When VNbWRu3 (P4mm) is calculated with LDA (VWN), the N(E) within ~0.2 eV of E_F is 0.974 states/eV per atom.
When RhRu5 (Cmmm) is calculated with DFT (PBEsol), the θ_D^el is 571.1 K.
We ran HSE06 hybrid DFT on RbTaI6 (R-3m) and found that its calculated direct band gap is 2.065 eV and its m_h* (harmonic average over directions) is 1.438 m_e.
We ran mBEEF on Ta8Si (I4/mmm) and found that its cell volume per atom is 16.9 Å3/atom.